rev-vdW-DF2 run on SnPtS2Se2 (space group Pm) finished: computed min. direct gap = 0.675 eV
SevenNet-l3i5 (machine-learned potential) run on tetragonal ordered Cd0.25Hg0.5Zn0.25Te (space group I-4), +0.8% biaxial strain parallel to (001) finished: average volume per atom = 35.0 Å³ per atom
GGA-PBEsol run on orthorhombic Ni2Fe2Mn3 (space group Imm2), at 20 GPa (remark: doubtful) finished: maximum first-shell bond length around nickel = 2.421 Å, change in cell volume = -8.592 %
r²SCAN run on tetragonal HgCd2S2Te (space group I-4m2) finished: average volume per atom = 28.6 Å³ per atom
M06-SX run on trigonal Zn4Cd2Se3Te3 (space group P3m1) finished: computed min. direct gap = 1.034 eV
PET-OMat-S (machine-learned potential) run on triclinic Sn6CuPd (space group P-1) (remark: without LO-TO splitting) finished: highest Γ-point phonon frequency = 169 cm-1
Stillinger-Weber (force field) run on Zn4S2SeTe (space group I-42m) (remark: without LO-TO splitting) finished: highest Γ-point phonon frequency = 430 cm-1
r²SCAN run on MgZn2SSe2 (space group P3m1) finished: formation energy from the elements = -0.88 eV atom⁻¹
rVV10 run on trigonal Pt2VSSe5 (space group P3m1), in the unit cell of TaPt2SSe5 finished: magnetic moment per atom = 0.13 μB/atom
r2SCANh run on monoclinic ordered Cs0.5Rb0.5NaCdO2 (space group C2) finished: computed E_gap = 2.53 eV
GGA-PBEsol run on trigonal NiCo2Mo3Si3 (space group P3m1), ε_[1-100] = -1%, uniaxial finished: average volume per atom = 14.0 Å³ per atom
GGA-PBEsol run on orthorhombic PdCo3Mn (space group Imm2), -1.2% biaxial strain parallel to (010) (remark: doubtful) finished: electronic density of states near the Fermi level (within about 0.2 eV) = 1.307 states/eV per atom, spin polarisation of the electronic states near the Fermi level = -26.74 %, largest on-site spin moment = 1.481 Bohr magnetons, elastic strain energy = 3.132 meV/atom, mean in-plane stress (negative in compression) = -3.600 GPa
r²SCAN run on monoclinic C4Cl6 (space group C2/m) finished: hole effective mass mh* harmonically averaged over directions = 2.196 m_e
optB88-vdW run on monoclinic Pb2SnMg3As3Sb3 (space group Cm) (remark: doubtful: it includes the strain energy of another functional's geometry) finished: formation energy from the elements = -0.18 eV atom⁻¹
BEEF-vdW run on tetragonal IrTa2Ge2 (space group P4/mbm) finished: average volume per atom = 16.3 Å³ per atom
HISS run on cubic ReKCsBr6 (space group F-43m) (remark: not the ground state) finished: largest on-site spin moment = 2.105 Bohr magnetons